First-principles data

When CsKS [Pnma, No. 62] is calculated with r²SCAN+rVV10, the cesium electric field gradient (V_zz) is 5.28 ×10²¹ V/m², the asymmetry parameter η of the Cs EFG tensor is 0.01, the magnitude of e²qQ/h at the Cs site is 0.438 MHz, the highest ν_NQR(Cs) is 0.094 MHz, the potassium electric field gradient (V_zz) is 0.77 ×10²¹ V/m² and the asymmetry parameter η of the K EFG tensor is 0.61.